Calculated properties

CHGNet 0.3.0 (machine-learned potential) run on CdMnTe2 (space group Cmmm), -1% biaxial strain in the (100) plane finished: strain energy per atom = 1.045 meV atom⁻¹, avg. in-plane stress (+ = tension) = -0.629 GPa
SevenNet-l3i5+D3(BJ) (machine-learned potential) run on trigonal Mg₃As₂ finished: compression modulus = 60 GPa
PBE+D3(BJ) run on In₃GaTe₂S₂ (space group P3m1), under biaxial strain of -0.75% in the (0001) plane finished: direction-averaged hole mass mh (harmonic mean) = 0.467 mₑ, strain energy per atom = 0.866 meV atom⁻¹, avg. in-plane stress (+ = tension) = -0.595 GPa
SevenNet-0 (machine-learned potential) run on AgCrP₂Se₆, 2D sheet, in-plane uniaxial ε = +1.2%, ⊥ shortest lattice translation finished: strain energy per atom = 0.371 meV atom⁻¹, uniaxial stress (tension positive) = 0.284 N/m
DFT-LDA run on MgZnO₂ (space group C2/m), uniaxial [100] strain of -3.6% (remark: doubtful) finished: direction-averaged hole mass mh (harmonic mean) = 0.929 mₑ
MACE-MPA-0 (machine-learned potential) run on Ta₄MnS₈ (space group P6₃/mmc) (remark: not the ground state) finished: volume per atom = 18 Å³ per atom
GGA-PBEsol run on LaPt2Zn (space group P63/mmc) finished: D_calc = 13.41 g/cc, average nearest-neighbour interatomic distance = 2.737 Å, lattice constant a = 5.549 Å, cell parameter along the c axis = 16.56 Å, ⟨d⟩ from the Pt site to its 7 NNs = 2.705 Å
DFT-LDA run on Li₃Cd (space group Fm3̄m), uniaxial ε_[111] = +1.5%, ε⊥ = 0 finished: strain energy per atom = 0.765 meV atom⁻¹, uniaxial tensile stress (negative in compression) = 0.939 GPa
rev-vdW-DF2 run on PbSn₅O₆ (space group P4mm), under biaxial strain of -1.5% in the (001) plane finished: lattice constant a = 3.813 Å, cell parameter along the c axis = 14.94 Å, D_calc = 6.855 g/cc, average nearest-neighbour interatomic distance = 2.234 Å, min. Sn–1NN distance = 2.219 Å, maximum distance from Sn to its first-shell neighbors = 2.254 Å
GGA-PBE run on Lu3Fe6Ni2Al (space group P63/mmc) finished: max. atomic spin moment ms = 2.010 Bohr magnetons
GFN1-xTB (tight binding) run on InGaN2 (space group Pmc21), -1.5% uniaxial strain along [010] finished: minimum optical phonon frequency ω_min at the Γ point (imaginary modes negative) = 68.97 1/cm
GGA-PBE run on Ta₃Fe₂Rh (space group Cmmm) finished: E_form = -0.2 eV per atom
MEAM (force field) run on MnCo₂Ni (space group Pmma), uniaxial [010] strain of +2% finished: volume per atom = 11 Å³ per atom
GGA-PBE run on TaNbCN (space group Pm), uniaxial [100] strain of +3% finished: electronic DOS in a window of about ±0.2 eV centered on the Fermi energy = 0.569 states/eV per atom, strain energy per atom = 3.331 meV atom⁻¹, uniaxial tensile stress (negative in compression) = 2.836 GPa
rev-vdW-DF2 run on Sn2ZnF6 (space group Immm) finished: calculated E_gap = 3.0 eV
PBE+D3(BJ) run on WReS₂Se₂ (space group P6̄m2) finished: electronic DOS in a window of about ±0.2 eV centered on the Fermi energy = 0.443 states/eV per atom, spin polarisation in the vicinity of the Fermi level = 8.22 %, max. atomic spin moment ms = 0.324 Bohr magnetons
GGA-PBE run on La₃MnBr₃ (space group Pm3̄m) (remark: not the ground state) finished: D_calc = 5.232 g/cc, average nearest-neighbour interatomic distance = 3.045 Å, lattice constant a = 6.089 Å, ⟨d⟩ from the Mn site to its 6 NNs = 3.045 Å
GGA-PBEsol run on cubic AlF₃, uniaxial [001] strain of +3% finished: strain energy per atom = 8.384 meV atom⁻¹, uniaxial tensile stress (negative in compression) = 8.014 GPa
GGA-PBE run on Al₃GaN₂As₂ (space group Fmm2), [001]–[010] shear strain: +1.5% finished: calculated E_gap = 0.0 eV
r2SCAN+rVV10 run on ZrTiTe₄ (space group P3̄m1) finished: electronic DOS in a window of about ±0.2 eV centered on the Fermi energy = 0.346 states/eV per atom
GGA-PBEsol run on GeSiO₄ (space group Cmmm), biaxially strained by +2% in the (001) plane, cell otherwise fixed finished: minimum optical phonon frequency ω_min at the Γ point (imaginary modes negative) = 191.6 1/cm, average ε∞ = 3.988, n_avg (long-wavelength limit, mean over directions) = 1.997
GGA-PBE run on TaNbAsP (space group Cm), uniaxial [010] strain of -1.2% finished: volume per atom = 17 Å³ per atom
PET-OMat-S (machine-learned potential) run on SnGe (space group Cm), under biaxial strain of -1% in the (001) plane finished: volume per atom = 24 Å³ per atom
GGA-PBEsol run on Y₃ScNi₄Sb₄ (space group P4̄3m) finished: E_form = -0.9 eV per atom
MACE-MPA-0 (machine-learned potential) run on CsKPb2I6 (space group P4/mmm) (remark: without LO-TO splitting) finished: top zone-centre optical mode = 128 1/cm
r²SCAN run on pyrochlore La2Ti2O7 (space group Fd-3m), +1% biaxial strain in the (110) plane finished: calculated E_gap = 3.2 eV; vs experimental value: unstrained La2Ti2O7 (P21): optical gap = 4.0 eV
SCAN run on Li₂TaNbSe₆ (space group R3) finished: calculated lowest direct bandgap = 0.946 eV
RPBE run on ScSbSeTe₂, 2D sheet, uniaxial ε = -0.5% along the shortest lattice translation finished: calculated lowest direct bandgap = 1.052 eV
WC run on Nb2O5 (space group Cmmm) finished: calculated E_gap = 1.3 eV; vs experimental value: Nb2O5 (phase not stated): band gap = 3.4 eV (n-type)
PBE+D3(BJ) run on Al₂AsSb (space group P3m1) finished: elastic stiffness c13 = 28.57 GPa, elastic stiffness c33 = 130.4 GPa, elastic stiffness c44 = 26.91 GPa, Poisson's ratio νH in the Hill approximation = 0.265, Vickers hardness (empirical model) = 5.084 GPa, longitudinal wave velocity of the polycrystalline aggregate = 5.129 km s⁻¹
GGA-PBEsol run on ScGaN₂ (space group R3̄m), under biaxial strain of -0.5% in the (0001) plane finished: ε⊥ (normal to the (0001) plane) = 0.244 %
r²SCAN run on InGaNSb (space group P3m1), under biaxial strain of +1% in the (0001) plane finished: electronic DOS in a window of about ±0.2 eV centered on the Fermi energy = 0.181 states/eV per atom